First-principles data

Task: estimate the r2SCAN result for Sr2ZrIr4Ge3 (P-4m2).
Answer: V/N 19.6 Å^3/atom

Q: What does r2SCAN give for Ba6RhIn2 (P21/c)?
A: The Rh-site V$_{zz}$ is -1.32 ×10²¹ V/m², the EFG asymmetry parameter η at the Rh site is 0.78, the In-site V$_{zz}$ is -3.27 ×10²¹ V/m², the EFG asymmetry parameter η at the In site is 0.47, the In NQCC (absolute value) is 61.1 MHz and the highest nuclear quadrupole resonance frequency of indium is 10.0 MHz.

Task: estimate the r2SCAN result for the zinc scandium sulfide ZnSc$_6$S$_4$ (Cmcm).
Answer: plasma energy 2.44 eV, Fermi velocity v$_F$ (rms) 2.72 ×10⁵ m/s, ρλ 24.0 ×10⁻¹⁶ Ω m², ħω_p,min 2.13 eV, ω$_p$,max 2.69 eV and resistivity × MFP along the best axis 19.4 ×10⁻¹⁶ Ω m²

Task: estimate the r2SCAN result for GaCr4S8 (F-43m).
Answer: on-site magnetic moment m_Ga 0.03 μ_B and on-site magnetic moment m_Cr 2.64 μ_B